Calculated properties

| Compound | Symmetry | Case | Method | Remark | Result | lab value |
|---|---|---|---|---|---|---|
| CoPt<sub>4</sub>Ni<sub>3</sub>Si<sub>4</sub> | No. 6 | (001) in-plane biaxial strain of +1.5% | DFT-r2SCAN | - | volume 13 Å³/atom | - |
| Ag<sub>2</sub>ZnSc<sub>2</sub>S<sub>5</sub> | No. 8 | - | DFT-HSE06 | - | computed smallest direct gap 2.590 eV | - |
| CdSnBi2 | Fm-3m | at 6 GPa | PET-MAD-S 1.6 (machine-learned potential) | - | volume 26 Å³/atom | - |
| ReGe | No. 198 | - | DFT-PBEsol | - | formation energy 0.1 eV/atom | - |
| BaSrCo<sub>4</sub>O<sub>8</sub> | No. 147 | -1.5% uniaxial deformation along [0001] | DFT-PBEsol | - | lattice constant a 5.284 Å; lattice constant c 7.999 Å; density 5.054 g/cm³; mean distance to the nearest neighbour 1.931 Å; shortest distance from Sr to its first shell of neighbours 2.467 Å; longest distance from Sr to its first shell of neighbours 2.467 Å | - |
| Cu3Au-type PtNi<sub>3</sub> | - | +1.2% [110]/[001] shear strain | WC | - | net magnetic moment 0.6 μB/atom | unstrained PtNi3 (Cu3Au type (L1_2), ordered, Pm-3m): saturation moment per atom 0.38 μB (annealed, ordered; extrapolated to 0 K) |
| SbNSe | No. 14 | (001) in-plane biaxial strain of +1% | rev-vdW-DF2 | doubtful | mean electron effective mass 0.74 m_e | - |
| rhombohedral calcium fluosilicate | R3̄ | - | SCAN | doubtful | hole mass (harmonic mean over directions) 8.715 m_e | - |
| Ti4PbC3 | P63/mmc | - | PET-OMAD-S (machine-learned potential) | - | lowest optical phonon at the zone centre (negative if imaginary) 39.45 cm⁻¹ | - |
| Ir<sub>3</sub>Pt<sub>4</sub> | No. 44 | - | DFT-PBEsol | - | density of states within about 0.2 eV of the Fermi level 1.396 states/eV per atom | - |
| Sc<sub>2</sub>Nb<sub>2</sub>Fe<sub>2</sub>SiGe<sub>3</sub> | No. 8 | (100) in-plane biaxial strain of -0.75% | PET-MAD-S 1.6 (machine-learned potential) | - | volume 16 Å³/atom | - |
| TiFeSb | No. 186 | - | DFT-PBEsol | - | volume 16 Å³/atom | - |
| Hf<sub>2</sub>Ta<sub>3</sub>Bi<sub>4</sub> | No. 8 | - | r2SCAN-L | - | computed band gap 0.0 eV | - |
| ZnInAsTe | No. 160 | - | DFT-r2SCAN | - | formation energy -0.5 eV/atom | - |
| LiCuZnHfS4 | P222 | +2% uniaxial strain along [010], other dimensions held | TPSS | - | mean electron effective mass 0.52 m_e | - |
| W5Mo7 | P2/m | +2% biaxial strain in the (001) plane | r2SCAN-L | - | computed band gap 0.0 eV | - |
| InPd<sub>4</sub>BiSb<sub>2</sub> | No. 8 | Cm-ordered | DFT-HSE06 | - | computed band gap 0.0 eV | - |
| BiBr<sub>3</sub> | No. 14 | +1% uniaxial deformation along [010] | rev-vdW-DF2 | - | longest distance from Bi to its first shell of neighbours 2.899 Å; mean transverse strain -0.278 % | - |
| Bi<sub>4</sub>GeSe<sub>3</sub> | No. 13 | - | SevenNet-0 (machine-learned potential) | doubtful: it relaxed to a cell whose proportions differ from the given one's by over 8% | shear modulus (Hill average) 10.97 GPa; Young's modulus (Hill average) 30.72 GPa; Poisson's ratio (Hill average) 0.400; longitudinal speed of sound in a polycrystal 2.831 km/s; transverse speed of sound in a polycrystal 1.154 km/s; elastic Debye temperature 126.8 K | - |
| RbCaSbBr<sub>6</sub> | No. 149 | - | PBEsol0 | - | volume 38 Å³/atom | - |
| Fe2PtAu3Ir2 | Pmmm | +1.6% biaxial strain in the (010) plane | MACE-MPA-0 (machine-learned potential) | - | volume 16 Å³/atom | - |
| BaCu2O3 | Cmmm | - | DFT (LDA) | - | density of states within about 0.4 eV of the Fermi level 0.303 states/eV per atom | - |
| In<sub>2</sub>Al<sub>3</sub>AsSb<sub>4</sub> | No. 160 | - | DFT-PBEsol | - | formation energy -0.1 eV/atom | - |
| Cd<sub>3</sub>ZnSeTe<sub>3</sub> | No. 156 | - | DFT-PBEsol | - | mean electron effective mass 0.06 m_e | - |